{"formula": "Al2As3In", "sg": "P3m1, trigonal", "xc": "GGA-PBE", "ρ_calc [g/cm^3]": 4.281, "average nearest-neighbor distance ⟨d_NN⟩ [Å]": 2.507, "cell parameter a [Å]": 4.157, "c-axis length [Å]": 10.20, "⟨d⟩ from the As site to its 4 NNs [Å]": 2.549}
{"formula": "Ba2HfTe4", "sg": "I4/mmm", "xc": "PW91", "computed energy gap [eV]": 0.00}